First-principles data

Q: What does r²SCAN give for the orthorhombic Au₄Pd₃ (0 1 0) surface [Immm] (t_film = 5.9 Å)?
A: The density of states within about 0.2 eV of the Fermi energy is 0.673 states/eV per atom.

Task: estimate the HSE06 result for AgZn2InTe4 [I-42m].
Answer: calculated largest spacing between adjacent energy levels near the Fermi level 1.469 eV and calculated ε(lowest unoccupied) − ε(highest occupied) 1.469 eV

Task: estimate the HSE06 result for monoclinic Ag₂Al [C2/c] (remark: doubtful: it includes the strain energy of another functional's geometry).
Answer: formation energy -0.06 eV/atom

Task: estimate the PBEsol result for Mg_In in tetragonal HfInPd₂ [P4/mmm] (+1.6% biaxial strain in the (001) plane (indexed on the ordered cell), 1 in 8).
Answer: substitutional energy -0.22 eV